{"compound": "tetragonal Ca2Pb3SbSn2", "space_group": "P-4m2", "method": "PET-OMat-S (machine-learned potential)", "elastic constant C44 [GPa]": 14.39, "highest zone-centre vibration of the computed cell [cm⁻¹]": 154.0, "energy of mixing from Ca2Pb3Sn3 and Ca2Pb3Sb3 in the P-4m2 structure [meV/atom]": 3.462}
{"compound": "rhombohedral C2SiSn (11-20)", "space_group": "R3m", "system": "6.6 Å film", "method": "DFT (LDA)", "electron affinity [eV]": 4.9}
{"compound": "triclinic TaW6", "space_group": "P-1", "method": "PET-OMat-S (machine-learned potential)", "volume [Å³/atom]": 16}
{"compound": "monoclinic Se5Te", "space_group": "C2", "method": "PBE+D3(BJ)", "bulk modulus [GPa]": 30}
{"compound": "trigonal CoNiPd (11-20)", "space_group": "P3m1", "system": "6.6 Å film", "method": "DFT (r2SCAN)", "calculated band gap [eV]": 0.0}
{"compound": "rhombohedral IGZO", "space_group": "R3m", "system": "neutral O vacancy (next to 3 Ga), 28-atom cell", "method": "DFT (PBEsol)", "mean outward shift of the defect site's first shell of neighbours [Å]": -0.098, "largest shift of a host atom [Å]": 0.112}
{"compound": "orthorhombic AlB3P2Sb2", "space_group": "Cmm2", "system": "Si atom occupying a P lattice site, 1 in 8", "method": "DFT (r2SCAN)", "lattice constant a [Å]": 7.077, "lattice constant b [Å]": 7.359, "lattice constant c [Å]": 5.245, "mean distance from the doped site to its 4 nearest neighbours [Å]": 2.170, "change in volume per atom [%]": 0.189}
{"compound": "tetragonal iridium oxide", "space_group": "P42/mnm", "system": "Sb atom occupying an Ir lattice site, 1 in 8", "method": "DFT (r2SCAN)", "remark": "doubtful: it includes the strain energy of another functional's geometry", "substitution energy [eV]": -1.7}
{"compound": "rock-salt scandium monosulfide (001)", "space_group": "Fm-3m", "system": "10.3 Å film", "method": "DFT (r2SCAN)", "remark": "doubtful: it includes the strain energy of another functional's geometry", "surface energy [J/m2]": 0.6}
{"compound": "tetragonal Ag2CoCu (110)", "space_group": "P4mm", "system": "3.8 Å film", "method": "MACE-MPA-0 (machine-learned potential)", "surface energy [J/m2]": 1.0}
{"compound": "SiGe2N4", "space_group": "P21/m", "system": "(010) surface, 4.5 Å film", "method": "HSE06@PBE", "electron affinity [eV]": 5.1}
{"compound": "monoclinic palladium diphosphide (001)", "space_group": "C2/c", "system": "7.5 Å film", "method": "DFT (PBEsol)", "surface energy [J/m2]": 1.6}